Computed values

At the DFT-PBEsol level, Ag substituting for Pb (3-fold site) in Pb3O4 in P42/mbc (1 in 12) shows a total spin moment per cell of 1 μB and a maximum spin magnetic moment on a single atom of 0.380 μB.

At the DFT-PBEsol level, the point defect Se_Cl (site 1 of 2) in CaHCl2 in P-1, #2 (1/20 substitution) shows a total spin moment per cell of 1 μB and a maximum spin magnetic moment on a single atom of 0.671 μB.

At the r2SCAN+rVV10 level, the neutral point defect Te_Pb in dugganite-type Pb3Mn3P2TeO14 (46 atoms per supercell) (remark: not the ground state) shows a total spin moment per cell of 30 μB and a maximum spin magnetic moment on a single atom of 4.261 μB.

At the DFT-PBEsol level, Nb substituting for In in In2S3 in R-3c (1 in 12) (remark: doubtful: the moment doesn't fit the electron count, so bands are partly filled on this k-mesh) shows a total spin moment per cell of 0.875 μB and a maximum spin magnetic moment on a single atom of 0.430 μB.

According to vdW-DF2, the neutral point defect V_In (site 4 of 4) in ScIn4N5 in Cm, #8 (30 atoms per supercell) has a total spin moment per cell of 3 μB and a maximum spin magnetic moment on a single atom of 0.696 μB.

According to rVV10, the neutral point defect V_Cr in W2CrSe4Te2 in P3m1, #156 (36 atoms per supercell) (remark: doubtful: the moment doesn't fit the electron count, so bands are partly filled on this k-mesh) has a total spin moment per cell of 5 μB and a maximum spin magnetic moment on a single atom of 1.789 μB.

At the r2SCAN+D3(BJ)-ATM level, K substituting for Zr in orthorhombic CaZrO3 in Pnma (1 in 8) shows a total spin moment per cell of 3 μB and a maximum spin magnetic moment on a single atom of 0.674 μB.

At the DFT-PBEsol level, the neutral point defect V_N (next to 3 Al and 1 In) in InAl3N4 in Amm2, #38 (32 atoms per supercell) (remark: doubtful) shows a total spin moment per cell of 0.497 μB and a maximum spin magnetic moment on a single atom of 0.021 μB.